Computed values

crystal; symmetry; system; method; remark; top optical phonon [cm⁻¹]
ZrWSe5; I4mm; -; PET-OMat-S (machine-learned potential); without LO-TO splitting; 301
SnSi7; P-43m; +1% biaxial strain in the (001) plane; DFT (r2SCAN); without LO-TO splitting; 480
matlockite (PbFCl); P4/nmm; -4.5% uniaxial strain along [001], other dimensions held; DFT-PBEsol; without LO-TO splitting; 303
purple plague (AuAl2); -; -; PET-OMAD-S (machine-learned potential); without LO-TO splitting; 260